According to HSE06 on r²SCAN geometries, a Ga atom (bonded to 5 O; 2.97 Å from the defect) at interstitial H (charge -1; as H on metal; nearest metals In at 1.8 Å, Ga at 3.0 Å, Ga at 3.0 Å, In at 3.0 Å and Zn at 3.1 Å) in low-density a-InGaZnO$_4$ model with ρ = 4.75 g·cm⁻³ (remark: such values missed their lab check; a learned potential made the glass; usually not the lowest form at this charge) has a ⁷¹Ga quadrupolar coupling constant C_Q of -19.6 MHz.